Within r2SCAN, an In atom (bonded to 6 O; 2.64 Å from the defect) at interstitial H (charge -1; as a hydroxyl; nearest metals In at 2.5 Å, In at 2.5 Å, Ga at 2.5 Å, Ga at 2.6 Å and In at 2.6 Å) in amorphous In-Ga-O with In:Ga = 1:2 (remark: not checked against measurements; a learned potential made the glass; metals trap two of the electrons, and in HSE06 such forms are almost never as stable as charge +1; without the cell's charged background, about 0.2 eV higher per unit of positive charge; with the core hole its sign may differ) is found to have an initial-state indium 1s core-electron binding energy minus its mean value in the film without defects of -0.51 eV and an initial-state In 1s core-level binding energy shift relative to the same atom in the defect-free structure of 0.08 eV.

An In atom (bonded to 6 O; 3.08 Å from the defect) at interstitial H (charge +1; as a hydroxyl; nearest metals In at 2.7 Å, In at 2.8 Å, Zn at 2.8 Å, In at 2.9 Å and In at 3.1 Å) in amorphous In-Zn-O with In:Zn = 2:1 was studied in r2SCAN (remark: not checked against measurements; a learned potential made the glass; without the cell's charged background, about 0.2 eV higher per unit of positive charge; with the core hole its sign may differ), where its initial-state indium 1s core-electron binding energy minus its mean value in the film without defects equals 0.24 eV and its initial-state In 1s core-level binding energy shift relative to the same atom in the defect-free structure equals 0.20 eV.

An In atom (bonded to 4 O; to 5 O without the defect; 2.55 Å from the defect) at an O vacancy (charge 0; the missing O was bonded to 2 In and 2 Zn; nearest metals Zn at 1.6 Å, Zn at 1.8 Å, In at 1.8 Å, In at 2.5 Å and Zn at 3.7 Å) in amorphous In-Ga-Zn oxide (In:Ga:Zn = 3:1:1) was studied in r2SCAN (remark: not checked against measurements; a learned potential made the glass; with the core hole its sign may differ), where its initial-state indium 1s core-electron binding energy minus its mean value in the film without defects equals 0.16 eV and its initial-state In 1s core-level binding energy shift relative to the same atom in the defect-free structure equals 0.25 eV.

Within r2SCAN, an In atom (bonded to 6 O; 3.50 Å from the defect) at an O vacancy holding two H (charge 0; as two H on metals; the missing O was bonded to 1 In and 2 Ga; nearest metals Ga at 2.0 Å, Ga at 2.1 Å, In at 2.4 Å, In at 2.9 Å and Ga at 3.6 Å) in amorphous In-Ga-O with In:Ga = 2:1 (remark: not checked against measurements; a learned potential made the glass; with the core hole its sign may differ) is found to have an initial-state indium 1s core-electron binding energy minus its mean value in the film without defects of 0.47 eV and an initial-state In 1s core-level binding energy shift relative to the same atom in the defect-free structure of 0.12 eV.